Relaxed structures from a DFT study of HCOO adsorbed on Ir(211) precovered with 1.6 (MeCp) per nm²

They can include metastable forms and reference structures, such as a clean host or a free molecule. Learned potentials proposed many of the starting structures, and made any amorphous part.

A slab (C19H22Ir120O2), relaxed in rev-vdW-DF2 with the first 60 atoms held:
163
Lattice="13.643 0 0 -2.7286 13.3674 0 0 0 25" pbc="T T F"
Ir 6.822 0 6
Ir -0.273 1.337 6
Ir 6.276 2.674 6
Ir -0.819 4.01 6
Ir 5.73 5.347 6
Ir -1.364 6.684 6
Ir 5.184 8.02 6
Ir -1.91 9.357 6
Ir 4.639 10.694 6
Ir -2.456 12.031 6
Ir 2.183 0.446 6.788
Ir 8.732 1.782 6.788
Ir 1.637 3.119 6.788
Ir 8.186 4.456 6.788
Ir 1.091 5.792 6.788
Ir 7.64 7.129 6.788
Ir 0.546 8.466 6.788
Ir 7.094 9.803 6.788
Ir 0 11.139 6.788
Ir 6.549 12.476 6.788
Ir 11.187 0.891 7.575
Ir 4.093 2.228 7.575
Ir 10.642 3.565 7.575
Ir 3.547 4.901 7.575
Ir 10.096 6.238 7.575
Ir 3.002 7.575 7.575
Ir 9.55 8.912 7.575
Ir 2.456 10.248 7.575
Ir 9.004 11.585 7.575
Ir 1.91 12.922 7.575
Ir 0 0 8.363
Ir 6.549 1.337 8.363
Ir -0.546 2.674 8.363
Ir 6.003 4.01 8.363
Ir -1.091 5.347 8.363
Ir 5.457 6.684 8.363
Ir -1.637 8.02 8.363
Ir 4.912 9.357 8.363
Ir -2.183 10.694 8.363
Ir 4.366 12.031 8.363
Ir 9.004 0.446 9.151
Ir 1.91 1.782 9.151
Ir 8.459 3.119 9.151
Ir 1.364 4.456 9.151
Ir 7.913 5.792 9.151
Ir 0.819 7.129 9.151
Ir 7.367 8.466 9.151
Ir 0.273 9.803 9.151
Ir 6.822 11.139 9.151
Ir -0.273 12.476 9.151
Ir 4.366 0.891 9.938
Ir 10.914 2.228 9.938
Ir 3.82 3.565 9.938
Ir 10.369 4.901 9.938
Ir 3.274 6.238 9.938
Ir 9.823 7.575 9.938
Ir 2.729 8.912 9.938
Ir 9.277 10.248 9.938
Ir 2.183 11.585 9.938
Ir 8.732 12.922 9.938
Ir 13.342 1.331 10.718
Ir 6.247 2.666 10.715
Ir 12.797 4.011 10.71
Ir 5.699 5.35 10.722
Ir 12.255 6.684 10.723
Ir 5.164 8.016 10.725
Ir 11.711 9.354 10.727
Ir 4.615 10.687 10.73
Ir 11.164 12.016 10.722
Ir 4.066 13.36 10.72
Ir 2.153 0.433 11.458
Ir 8.702 1.77 11.454
Ir 1.606 3.11 11.455
Ir 8.152 4.455 11.457
Ir 1.062 5.797 11.453
Ir 7.611 7.136 11.478
Ir 0.524 8.473 11.475
Ir 7.08 9.791 11.479
Ir -0.014 11.123 11.473
Ir 6.536 12.463 11.454
Ir 11.191 0.886 12.294
Ir 4.09 2.222 12.295
Ir 10.644 3.547 12.272
Ir 3.555 4.881 12.285
Ir 10.106 6.251 12.273
Ir 3.011 7.596 12.283
Ir 9.552 8.917 12.285
Ir 2.458 10.256 12.283
Ir 9.014 11.584 12.33
Ir 1.916 12.927 12.31
Ir 6.551 1.338 13.129
Ir -0.548 2.682 13.096
Ir 6.004 4.002 13.122
Ir 12.546 5.342 13.144
Ir 5.451 6.688 13.143
Ir -1.636 8.024 13.125
Ir 4.92 9.364 13.133
Ir -2.173 10.694 13.135
Ir 4.373 12.031 13.136
Ir 10.914 13.363 13.101
Ir 8.952 0.443 13.754
Ir 1.865 1.784 13.78
Ir 8.436 3.113 13.772
Ir 1.335 4.455 13.773
Ir 7.884 5.749 13.757
Ir 0.789 7.089 13.761
Ir 6.791 11.162 13.768
Ir -0.311 12.496 13.758
Ir 7.311 8.445 13.91
Ir 0.215 9.786 13.909
Ir 4.29 0.891 14.533
Ir 3.744 3.582 14.54
Ir 10.272 4.869 14.486
Ir 3.175 6.206 14.494
Ir 9.745 7.504 14.547
Ir 2.1 11.587 14.542
Ir 10.85 2.25 14.589
Ir 2.651 8.857 14.564
Ir 9.201 10.231 14.567
Ir 8.67 12.934 14.594
H 0.917 1.599 15.778
C 7.529 8.45 16.091
C 0.422 9.856 16.088
C 8.607 7.448 16.372
C 1.525 8.882 16.396
C 8.177 9.771 16.39
C 1.035 11.196 16.365
H 6.53 8.251 16.494
H -0.578 9.657 16.493
C 10.634 0.072 16.562
O 4.307 1.109 16.607
C 10.333 1.534 16.563
O 3.886 3.348 16.615
C 9.583 9.567 16.642
C 2.44 11.038 16.636
C 12.657 1.255 16.69
C 11.6 2.231 16.659
H 8.373 6.437 16.709
C 9.857 8.111 16.66
C 2.752 9.592 16.672
H 0.444 12.051 16.699
C 9.347 13.303 16.65
C 0.445 1.549 16.813
H 1.315 7.879 16.774
H 7.599 10.61 16.779
H 9.385 1.931 16.925
H 7.189 12.714 16.947
H 11.742 3.26 16.991
H 11.971 7.869 17.044
H 9.885 12.425 17.007
H 4.852 9.571 17.118
H 3.063 11.781 17.139
C 4.107 2.232 17.169
H 10.235 10.267 17.17
H 0.994 0.754 17.34
H 0.64 2.531 17.266
H 10.996 6.421 17.35
H 4.051 7.99 17.314
C 11.002 7.517 17.428
C 3.927 9.074 17.446
H 4.132 2.231 18.274
H 10.935 7.796 18.496
H 3.796 9.285 18.523

A slab (C19H22Ir120O2), relaxed in rev-vdW-DF2 with the first 60 atoms held:
163
Lattice="13.643 0 0 -2.7286 13.3674 0 0 0 25" pbc="T T F"
Ir 6.822 0 6
Ir -0.273 1.337 6
Ir 6.276 2.674 6
Ir -0.819 4.01 6
Ir 5.73 5.347 6
Ir -1.364 6.684 6
Ir 5.184 8.02 6
Ir -1.91 9.357 6
Ir 4.639 10.694 6
Ir -2.456 12.031 6
Ir 2.183 0.446 6.788
Ir 8.732 1.782 6.788
Ir 1.637 3.119 6.788
Ir 8.186 4.456 6.788
Ir 1.091 5.792 6.788
Ir 7.64 7.129 6.788
Ir 0.546 8.466 6.788
Ir 7.094 9.803 6.788
Ir 0 11.139 6.788
Ir 6.549 12.476 6.788
Ir 11.187 0.891 7.575
Ir 4.093 2.228 7.575
Ir 10.642 3.565 7.575
Ir 3.547 4.901 7.575
Ir 10.096 6.238 7.575
Ir 3.002 7.575 7.575
Ir 9.55 8.912 7.575
Ir 2.456 10.248 7.575
Ir 9.004 11.585 7.575
Ir 1.91 12.922 7.575
Ir 0 0 8.363
Ir 6.549 1.337 8.363
Ir -0.546 2.674 8.363
Ir 6.003 4.01 8.363
Ir -1.091 5.347 8.363
Ir 5.457 6.684 8.363
Ir -1.637 8.02 8.363
Ir 4.912 9.357 8.363
Ir -2.183 10.694 8.363
Ir 4.366 12.031 8.363
Ir 9.004 0.446 9.151
Ir 1.91 1.782 9.151
Ir 8.459 3.119 9.151
Ir 1.364 4.456 9.151
Ir 7.913 5.792 9.151
Ir 0.819 7.129 9.151
Ir 7.367 8.466 9.151
Ir 0.273 9.803 9.151
Ir 6.822 11.139 9.151
Ir -0.273 12.476 9.151
Ir 4.366 0.891 9.938
Ir 10.914 2.228 9.938
Ir 3.82 3.565 9.938
Ir 10.369 4.901 9.938
Ir 3.274 6.238 9.938
Ir 9.823 7.575 9.938
Ir 2.729 8.912 9.938
Ir 9.277 10.248 9.938
Ir 2.183 11.585 9.938
Ir 8.732 12.922 9.938
Ir 13.345 1.326 10.729
Ir 6.251 2.663 10.725
Ir 12.798 4.007 10.717
Ir 5.702 5.339 10.715
Ir 12.25 6.677 10.718
Ir 5.157 8.018 10.714
Ir 11.707 9.357 10.721
Ir 4.612 10.696 10.725
Ir 11.165 12.028 10.723
Ir 4.07 13.362 10.731
Ir 1.616 3.108 11.449
Ir 1.063 5.788 11.449
Ir 2.165 0.429 11.473
Ir 8.711 1.762 11.476
Ir 8.155 4.44 11.452
Ir 7.61 7.127 11.454
Ir 0.521 8.47 11.46
Ir 7.068 9.807 11.453
Ir -0.026 11.143 11.483
Ir 6.526 12.483 11.475
Ir 11.19 0.886 12.284
Ir 4.108 2.211 12.284
Ir 10.654 3.546 12.276
Ir 3.539 4.929 12.293
Ir 10.094 6.257 12.28
Ir 3.002 7.578 12.271
Ir 9.553 8.916 12.296
Ir 2.467 10.248 12.322
Ir 9.016 11.582 12.314
Ir 1.912 12.912 12.287
Ir 0.007 0.003 13.129
Ir 6.548 1.331 13.131
Ir 13.09 2.672 13.123
Ir 5.995 4.015 13.142
Ir 12.548 5.335 13.146
Ir 5.468 6.684 13.097
Ir -1.631 8.016 13.131
Ir 4.919 9.357 13.111
Ir -2.179 10.698 13.122
Ir 4.373 12.033 13.138
Ir 0.769 7.106 13.747
Ir 1.866 1.808 13.751
Ir 8.413 3.144 13.755
Ir 1.337 4.446 13.767
Ir 7.888 5.785 13.771
Ir 7.34 8.452 13.769
Ir 0.249 9.767 13.767
Ir 6.796 11.103 13.759
Ir 8.945 0.441 13.915
Ir -0.332 12.475 13.909
Ir 3.72 3.541 14.49
Ir 10.268 4.894 14.489
Ir 9.762 7.532 14.54
Ir 9.208 10.218 14.537
Ir 8.658 12.891 14.544
Ir 4.261 0.918 14.578
Ir 10.812 2.255 14.571
Ir 3.238 6.184 14.632
Ir 2.687 8.856 14.561
Ir 2.098 11.556 14.559
C 9.177 0.462 16.099
C -0.14 12.523 16.088
H 5.583 7.088 16.176
C 4.503 7.194 16.265
C 3.813 8.506 16.346
C 3.209 0.49 16.422
C 9.784 1.807 16.424
C 0.941 11.525 16.369
C 7.545 12.844 16.376
H 8.178 0.252 16.504
H 1.444 1.739 16.533
H 8.004 3.034 16.545
H -1.144 12.319 16.486
C 11.502 0.183 16.639
H 0.158 6.417 16.613
O 9.871 7.813 16.611
C 2.414 8.209 16.599
O 9.389 10.04 16.606
C 4.621 0.291 16.663
C 11.2 1.626 16.651
C 3.616 6.164 16.736
C 2.291 6.724 16.687
H 4.341 9.408 16.662
H 0.698 10.517 16.704
H 7.345 11.827 16.718
C 2.177 12.212 16.653
H 1.094 4.96 17.015
C 2.378 1.551 17.089
C 8.946 2.861 17.092
H 3.9 5.192 17.138
H 9.644 13.119 17.134
H 5.256 1.008 17.188
H 11.833 2.352 17.166
H 2.923 2.505 17.165
H 9.475 3.824 17.162
C 1.043 6.049 17.157
H 1.736 8.842 17.176
C 9.658 8.931 17.165
H 3.033 11.779 17.175
H 2.111 1.218 18.11
H 8.69 2.528 18.116
H 0.891 6.26 18.231
H 9.717 8.949 18.269

A slab (C19H22Ir120O2), relaxed in rev-vdW-DF2 with the first 60 atoms held:
163
Lattice="13.643 0 0 -2.7286 13.3674 0 0 0 25" pbc="T T F"
Ir 6.822 0 6
Ir -0.273 1.337 6
Ir 6.276 2.674 6
Ir -0.819 4.01 6
Ir 5.73 5.347 6
Ir -1.364 6.684 6
Ir 5.184 8.02 6
Ir -1.91 9.357 6
Ir 4.639 10.694 6
Ir -2.456 12.031 6
Ir 2.183 0.446 6.788
Ir 8.732 1.782 6.788
Ir 1.637 3.119 6.788
Ir 8.186 4.456 6.788
Ir 1.091 5.792 6.788
Ir 7.64 7.129 6.788
Ir 0.546 8.466 6.788
Ir 7.094 9.803 6.788
Ir 0 11.139 6.788
Ir 6.549 12.476 6.788
Ir 11.187 0.891 7.575
Ir 4.093 2.228 7.575
Ir 10.642 3.565 7.575
Ir 3.547 4.901 7.575
Ir 10.096 6.238 7.575
Ir 3.002 7.575 7.575
Ir 9.55 8.912 7.575
Ir 2.456 10.248 7.575
Ir 9.004 11.585 7.575
Ir 1.91 12.922 7.575
Ir 0 0 8.363
Ir 6.549 1.337 8.363
Ir -0.546 2.674 8.363
Ir 6.003 4.01 8.363
Ir -1.091 5.347 8.363
Ir 5.457 6.684 8.363
Ir -1.637 8.02 8.363
Ir 4.912 9.357 8.363
Ir -2.183 10.694 8.363
Ir 4.366 12.031 8.363
Ir 9.004 0.446 9.151
Ir 1.91 1.782 9.151
Ir 8.459 3.119 9.151
Ir 1.364 4.456 9.151
Ir 7.913 5.792 9.151
Ir 0.819 7.129 9.151
Ir 7.367 8.466 9.151
Ir 0.273 9.803 9.151
Ir 6.822 11.139 9.151
Ir -0.273 12.476 9.151
Ir 4.366 0.891 9.938
Ir 10.914 2.228 9.938
Ir 3.82 3.565 9.938
Ir 10.369 4.901 9.938
Ir 3.274 6.238 9.938
Ir 9.823 7.575 9.938
Ir 2.729 8.912 9.938
Ir 9.277 10.248 9.938
Ir 2.183 11.585 9.938
Ir 8.732 12.922 9.938
Ir 13.341 1.339 10.711
Ir 6.247 2.675 10.72
Ir 12.801 4.009 10.725
Ir 5.709 5.343 10.723
Ir 12.257 6.68 10.728
Ir 5.16 8.012 10.731
Ir 11.709 9.341 10.723
Ir 4.613 10.689 10.721
Ir 11.159 12.026 10.718
Ir 4.064 13.358 10.715
Ir 2.151 0.441 11.453
Ir 8.699 1.781 11.457
Ir 1.608 3.123 11.454
Ir 8.156 4.463 11.48
Ir 1.07 5.799 11.475
Ir 7.627 7.119 11.477
Ir 0.529 8.448 11.473
Ir 7.079 9.789 11.455
Ir -0.029 11.126 11.454
Ir 6.521 12.464 11.45
Ir 11.188 0.874 12.272
Ir 4.09 2.233 12.297
Ir 10.652 3.58 12.275
Ir 3.559 4.901 12.313
Ir 10.098 6.244 12.286
Ir 3.005 7.566 12.282
Ir 9.56 8.914 12.33
Ir 2.469 10.229 12.278
Ir 9.009 11.581 12.295
Ir 1.907 12.942 12.28
Ir -0.002 0.011 13.099
Ir 6.55 1.33 13.121
Ir 6.008 4.015 13.124
Ir -1.085 5.351 13.129
Ir 5.471 6.692 13.131
Ir -1.63 8.017 13.134
Ir 4.912 9.356 13.136
Ir 11.458 10.693 13.099
Ir 4.358 12.029 13.143
Ir 13.094 2.669 13.152
Ir 8.977 0.439 13.771
Ir 1.873 1.77 13.769
Ir 8.434 3.076 13.757
Ir 1.335 4.42 13.76
Ir 7.337 8.489 13.767
Ir 0.236 9.825 13.756
Ir 6.764 11.137 13.752
Ir -0.302 12.469 13.778
Ir 7.86 5.776 13.909
Ir 0.761 7.128 13.919
Ir 4.302 0.853 14.538
Ir 10.816 2.197 14.486
Ir 3.751 3.535 14.536
Ir 3.204 6.207 14.543
Ir 2.086 11.58 14.489
Ir 10.287 4.833 14.552
Ir 9.746 7.561 14.567
Ir 2.635 8.94 14.571
Ir 9.217 10.266 14.594
Ir 8.656 12.946 14.589
H -1.264 12.259 15.844
C 8.059 5.794 16.089
C 1.007 7.153 16.1
C 9.134 4.787 16.373
C 2.096 6.158 16.376
C 8.713 7.111 16.389
C 1.625 8.492 16.424
H 7.055 5.606 16.49
H 0.008 6.958 16.513
H -0.152 9.708 16.543
O 4.338 1.114 16.615
O 3.895 3.349 16.607
C 3.33 6.856 16.637
C 10.117 6.903 16.645
C 3.04 8.301 16.648
C 9.893 10.67 16.646
C 8.448 10.764 16.557
C 8.104 12.216 16.556
H 8.898 3.776 16.708
H 1.888 5.142 16.717
C 10.386 5.447 16.665
C 10.432 12.01 16.697
C 9.346 12.95 16.676
H 8.136 7.952 16.773
C -1.791 12.357 16.84
H 7.753 10.021 16.95
H 7.137 12.585 16.896
H 12.182 0.613 17.013
H 10.457 9.809 17.004
H 12.498 5.204 17.061
H 4.199 6.418 17.13
C 0.788 9.544 17.097
H 1.086 0.03 17.158
C 4.13 2.233 17.169
H 10.769 7.603 17.175
H 3.68 9.024 17.157
H 1.314 10.51 17.162
H 11.521 3.755 17.36
C 11.527 4.851 17.439
H -1.263 11.667 17.515
H 0.533 9.212 18.122
H 4.161 2.245 18.273
H 11.454 5.129 18.507

A slab (C19H22Ir120O2), relaxed in rev-vdW-DF2 with the first 60 atoms held:
163
Lattice="13.643 0 0 -2.7286 13.3674 0 0 0 25" pbc="T T F"
Ir 6.822 0 6
Ir -0.273 1.337 6
Ir 6.276 2.674 6
Ir -0.819 4.01 6
Ir 5.73 5.347 6
Ir -1.364 6.684 6
Ir 5.184 8.02 6
Ir -1.91 9.357 6
Ir 4.639 10.694 6
Ir -2.456 12.031 6
Ir 2.183 0.446 6.788
Ir 8.732 1.782 6.788
Ir 1.637 3.119 6.788
Ir 8.186 4.456 6.788
Ir 1.091 5.792 6.788
Ir 7.64 7.129 6.788
Ir 0.546 8.466 6.788
Ir 7.094 9.803 6.788
Ir 0 11.139 6.788
Ir 6.549 12.476 6.788
Ir 11.187 0.891 7.575
Ir 4.093 2.228 7.575
Ir 10.642 3.565 7.575
Ir 3.547 4.901 7.575
Ir 10.096 6.238 7.575
Ir 3.002 7.575 7.575
Ir 9.55 8.912 7.575
Ir 2.456 10.248 7.575
Ir 9.004 11.585 7.575
Ir 1.91 12.922 7.575
Ir 0 0 8.363
Ir 6.549 1.337 8.363
Ir -0.546 2.674 8.363
Ir 6.003 4.01 8.363
Ir -1.091 5.347 8.363
Ir 5.457 6.684 8.363
Ir -1.637 8.02 8.363
Ir 4.912 9.357 8.363
Ir -2.183 10.694 8.363
Ir 4.366 12.031 8.363
Ir 9.004 0.446 9.151
Ir 1.91 1.782 9.151
Ir 8.459 3.119 9.151
Ir 1.364 4.456 9.151
Ir 7.913 5.792 9.151
Ir 0.819 7.129 9.151
Ir 7.367 8.466 9.151
Ir 0.273 9.803 9.151
Ir 6.822 11.139 9.151
Ir -0.273 12.476 9.151
Ir 4.366 0.891 9.938
Ir 10.914 2.228 9.938
Ir 3.82 3.565 9.938
Ir 10.369 4.901 9.938
Ir 3.274 6.238 9.938
Ir 9.823 7.575 9.938
Ir 2.729 8.912 9.938
Ir 9.277 10.248 9.938
Ir 2.183 11.585 9.938
Ir 8.732 12.922 9.938
Ir 13.345 1.329 10.72
Ir 6.252 2.673 10.72
Ir 12.798 4.008 10.723
Ir 5.706 5.333 10.717
Ir 12.253 6.677 10.722
Ir 5.156 8.016 10.717
Ir 11.705 9.352 10.718
Ir 4.609 10.688 10.711
Ir 11.157 12.029 10.72
Ir 4.064 13.365 10.724
Ir 1.614 3.116 11.449
Ir 2.156 0.441 11.455
Ir 8.701 1.789 11.481
Ir 8.162 4.439 11.477
Ir 1.071 5.79 11.453
Ir 7.612 7.117 11.459
Ir 0.518 8.461 11.458
Ir 7.064 9.792 11.456
Ir -0.023 11.131 11.46
Ir 6.521 12.479 11.453
Ir 11.195 0.91 12.275
Ir 4.098 2.211 12.291
Ir 10.644 3.572 12.278
Ir 3.545 4.917 12.285
Ir 10.103 6.246 12.309
Ir 3.001 7.583 12.297
Ir 9.553 8.905 12.297
Ir 2.456 10.248 12.327
Ir 9.012 11.563 12.285
Ir 1.915 12.916 12.285
Ir 6.545 1.339 13.107
Ir -0.54 2.683 13.124
Ir 6 4.012 13.147
Ir -1.08 5.343 13.137
Ir 5.454 6.68 13.096
Ir -1.631 8.023 13.13
Ir 4.913 9.364 13.103
Ir -2.17 10.692 13.135
Ir 4.372 12.02 13.115
Ir -0.003 0.009 13.152
Ir 8.979 0.405 13.759
Ir 1.88 1.785 13.779
Ir 1.345 4.447 13.777
Ir 7.872 5.809 13.759
Ir 0.771 7.116 13.757
Ir 7.325 8.466 13.782
Ir 0.253 9.797 13.783
Ir 6.796 11.137 13.775
Ir -0.332 12.474 13.755
Ir 8.403 3.103 13.913
Ir 10.84 2.173 14.55
Ir 3.713 3.549 14.5
Ir 10.29 4.901 14.537
Ir 9.748 7.572 14.533
Ir 9.206 10.266 14.541
Ir 8.637 12.889 14.491
Ir 4.317 0.911 14.579
Ir 3.222 6.194 14.594
Ir 2.67 8.884 14.597
Ir 2.125 11.598 14.568
H 6.385 8.219 15.777
C 8.64 3.165 16.101
C 5.518 0.516 16.358
C 9.745 2.188 16.395
C 9.262 4.503 16.375
C 2.992 12.409 16.37
H 6.341 1.219 16.474
H 7.646 2.973 16.525
C 10.672 4.339 16.624
C 2.456 6.663 16.566
O 9.773 7.791 16.608
C 2.169 8.128 16.564
C 3.447 8.81 16.648
O 9.377 10.035 16.618
H 3.97 11.969 16.57
C 10.982 2.891 16.651
H 8.68 5.356 16.724
C 3.895 6.509 16.663
C 4.492 7.817 16.691
C 1.708 11.814 16.706
C 4.15 0.771 16.766
H 9.539 1.184 16.772
C 5.926 8.102 16.813
H -1.119 11.816 16.756
H 1.735 5.93 16.927
H 1.226 8.525 16.944
C 0.747 12.883 16.879
H 1.443 0.209 16.995
H -0.535 2.781 16.973
H 4.42 5.615 17.001
H 3.61 9.823 17.014
H 11.306 5.079 17.117
H 1.546 10.829 17.145
H 3.753 1.707 17.156
C 9.588 8.916 17.17
H 12.24 1.261 17.293
H 6.481 7.279 17.285
H 6.125 9.056 17.322
C -0.681 12.695 17.252
C 12.178 2.355 17.381
H 9.618 8.914 18.275
H -0.756 12.532 18.343
H 12.122 2.621 18.453
